Calculated properties

We ran PBEsol on BaAgCl₆ (C2/m, no. 12) and found that its electronic density of states near the Fermi level (within about 0.2 eV) is 0.339 states/eV per atom.
We ran PBEsol on TiVB₂ (Pmc2₁, no. 26) (at a pressure of 10 GPa) and found that its electronic density of states near the Fermi level (within about 0.2 eV) is 0.413 states/eV per atom.